Task: estimate the DFT (PBEsol) result for the Ruddlesden-Popper form of Sr3Hf2O7 (Cmc2_1 (No. 36), relaxed to zero stress, a ≤ b along the ideal RP parent axes) (remark: not checked against measurements).
Answer: average polar displacement of Hf along a 0.015 Å, average Hf polar off-centering along b 0.015 Å, mean polar off-centring of hafnium along the c axis 0.000 Å and ionic contribution to the polarization based on formal charges 5.4 μC cm⁻²